Simulation summary

* bare tetragonal SrTiO3(001), TiO2-ended, etch step F2(g) → F (on 1 O and 1 Ti) + F (on 1 Ti) (F2 breaking its F-F bond), 1.21 nm² cell: RPBE//r2SCAN+rVV10 (remark: not checked against measurements) reaction energy relative to the separated reactants -2.55 eV
* CH3C(C)C(C)CH3(a) → CH3C(C)C(C)CH2(a) + H(a) on the Ru(10-11) facet: RPBE//rev-vdW-DF2 (remark: not checked against measurements) reaction energy with each species adsorbed separately 0.35 eV